Simulation summary

compound & space group & method & B0 [GPa] \\
\hline
TlCrS2 & R3m, No. 160 & DFT-r2SCAN & 64 \\